* chalcopyrite-type CuPN2, +1.6% (100) biaxial strain: r²SCAN atomic volume 9.7 A^3/atom